Computed values

Calculations on an O atom (bonded to 2 In and 1 Ga; 3.22 Å from the defect) at an O vacancy (charge +2; the missing O was bonded to 2 In and 1 Ga; nearest metals In at 2.5 Å, In at 2.6 Å, Ga at 2.6 Å, Ga at 3.2 Å and Zn at 3.2 Å) in amorphous InGaZnO4 (cooled at 3 K/ps) with HSE06 on r2SCAN geometries (remark: such values missed their lab check; a learned potential made the glass) yield a quadrupole coupling C_Q of ¹⁷O of 5.09 MHz. Calculations on Co on Si's site in 4H-SiC (P63mc) (on the hexagonal site of Si, net spin 3 μB at charge 0 and 4 μB at charge -1, in a metastable form at charge 0) with HSE (remark: the spin is unsure; such barriers missed their lab check, and real ones can be far lower) yield a Marcus capture barrier (hole capture at charge -1) of 0.30 eV. Calculations on L12 LaPd3 (Pm-3m, No. 221) (r2SCAN-optimized geometry) with r²SCAN yield a product ρλ of resistivity and mean free path (constant mean free path) of 18.9 ×10⁻¹⁶ Ω m². Calculations on the gas-phase dissociative ionization e⁻ + GeH2F2 → GeHF2 + H⁺ + 2 e⁻ with CCSD(T)//ωB97X-D3(BJ) (remark: not checked against measurements) yield a thermochemical threshold energy at 0 K of 17.22 eV. Calculations on an inhibitor layer of (3-aminopropyl)triethoxysilane (bound by APTES + H* → SiC7H18NO2* + C2H6O) on methylated amorphous SiO2 with 2.8 Si-CH3/nm² and 1.4 OH/nm² (model of SiOCH) (1.45 nm² surface unit cell) with r2SCAN+rVV10 (remark: this method missed its lab check on layers' densities and losses; another form might fill its gaps; one patch of a glass that a learned potential made; the slab may have a lower form; this layer may not form) yield a saturation coverage (until sites run out or further molecules gain over 0.6 eV less than the first) of 0.7 molecules per nm². With RPBE ΔSCF on r2SCAN+rVV10 geometries, we obtain for a C atom (in CH3; bonded to 3 H, and to Ir of the surface) of the adsorbed product of the step GaMe3 → GaMe2* + Me* on clean (111) surface of iridium (surface coverage 0.98 nm⁻²) (remark: not checked against measurements; the product may have lower forms) a core-level C 1s binding-energy shift (relative to C bonded to 3 H and Ga in gaseous GaMe3, after adding the adsorbate-free surface's work function) of -1.40 eV. With PBE0-D3(BJ)//ωB97X-D3(BJ), we obtain for the gas-phase dissociative electron attachment e⁻ + AlMe2(OCH2CF3) → AlMe2⁻ + OCH2CF3 (remark: not checked against measurements) a thermochemical threshold energy at 0 K of 4.13 eV. With ωB97M-V/SMD//B3LYP-D4, we obtain for the oxidation of the Si-Si bond in the silicon cluster model Si(SiH3)2(OH)-SiH3 by Br2 in aqueous solution (3 additional explicit water molecules, 1 M etchant, single-step oxidation) (remark: this method missed its lab check; a structure keeps a stray imaginary mode) an electronic energy of the reactant complex relative to the separated reactants of -31.4 kJ/mol. Calculations on a free-standing θ-Al2O3(100) slab (C2/m) with 6 cation layers (2×1 slab supercell, top and bottom each binding 2 HF per 33 Å² cell, (hkl) in the 11.8 × 2.9 × 5.6 Å setting) with r2SCAN+rVV10 (remark: not checked against measurements) yield a change from the bulk in the spacing between cation layers 1 and 2 (counted from the surface, mean of both faces) of 0.2 %, a change from the bulk in the spacing between cation layers 2 and 3 (counted from the surface, mean of both faces) of 0.4 % and a change from the bulk in the spacing between cation layers 3 and 4 (counted from the surface, mean of both faces) of 0.1 %. Calculations on tetragonal LuB4 (P4/mbm, No. 127) (r2SCAN-optimized geometry) with LAK + Boltzmann transport with a constant relaxation time (remark: the same calculation in r2SCAN missed its lab check on Hall coefficients for a constant mean free path; so anisotropic that a polycrystal's value can lie far from the mean) yield an ordinary weak-field Hall coefficient at 295 K (negative if electron-like) (field along a) of -3.37 ×10⁻¹⁰ m³/C, an ordinary weak-field Hall coefficient at 295 K (negative if electron-like) (field along c) of -13.0 ×10⁻¹⁰ m³/C and an ordinary weak-field Hall coefficient at 295 K (negative if electron-like) (averaged over directions) of -6.57 ×10⁻¹⁰ m³/C. Calculations on wurtzite AlN co-doped with Li (8.33% of cation sites) and P (8.33% of cation sites) (zero pressure, one Al40Li4P4N48 SQS) with LDA (remark: the same calculation in r2SCAN+rVV10 missed its lab check) yield an electromechanical coupling kt² of 7.0 %. With scalar-relativistic r2SCAN, we obtain for an isolated neutral Rb–Ru atom pair (lowest state found, E(AB) − E(A) − E(B)) (remark: not checked against measurements) an interaction energy (0.3 Å apart) of 9926.7 eV, an interaction energy (0.35 Å apart) of 6678.7 eV, an interaction energy (0.4 Å apart) of 4736.9 eV, an interaction energy (0.45 Å apart) of 3365.7 eV, an interaction energy (0.5 Å apart) of 2402.7 eV and an interaction energy (0.6 Å apart) of 1327.5 eV. Calculations on Cr_Ga in beta-Ga2O3 (C2/m, No. 12) (4i Wyckoff site, 6 O neighbours, mean distance 2.00 Å) with DD-RSH-CAM (remark: less sure for a partly filled d or f shell; a charge may not be stable; the carriers may be the host's own; the host's gap may be too wide; this method missed its lab check) yield a transition level above valence band (+2/+1) of 1.33 eV and a transition level below conduction band (+2/+1) of 4.42 eV. Calculations on a polar tetragonal (P4mm) BaTiO3(001) slab between the (001) faces of two short-circuited platinum electrodes (17 cation planes thick, ending in BaO, at -3% biaxial strain, fcc Pt strained to fit the film, single domain, planes counted from the interface that the polarization points away from) with r2SCAN+rVV10 (remark: not checked against measurements; an interface reacted) yield a density of states at the Fermi level in cation plane 13 of 1.2e-06 per eV per cation, a density of states at the Fermi level in cation plane 14 of 0.00030 per eV per cation, a density of states at the Fermi level in cation plane 15 of 0.00012 per eV per cation, a density of states at the Fermi level in cation plane 16 of 0.0057 per eV per cation and a density of states at the Fermi level in cation plane 17 of 0.020 per eV per cation. Calculations on Mg_Al complexed with Hf_Al at the (10-10) wall between 180° domains in wurtzite-structured AlN (zigzag inversion domain boundary (IDB*), charge state q = 0, defect at fractional coordinates (0.333, 0.667, 0) and (-0.333, 0.333, -0.5) of the non-polar parent cell, one defect per 93 Å² of wall, planar wall motion) with HSE06 on r2SCAN+rVV10 geometries (remark: not checked against measurements) yield a highest overall climb for the wall to pass the defect (easier direction) of 3.123 eV, a highest overall climb for the wall to pass the defect (harder direction) of 3.219 eV and a barrier for the same area of wall without the defect of 3.071 eV. With HSE06 ΔSCF on r2SCAN+rVV10 geometries, we obtain for a Hf atom (bonded to 4 I, and to N of the surface) of intact adsorbed HfI4 on β-Si3N4(0001) with 6.0 NH2 and 6.0 NH per nm² (coverage 0.67 per nm²) (remark: not checked against measurements; less sure, as electrons probably drifted into a level that the hole pulls down; less sure for a transition metal in a compound) a core-level Hf 4f7/2 binding-energy shift (relative to Hf bonded to 4 I in gaseous HfI4) of -2.12 eV.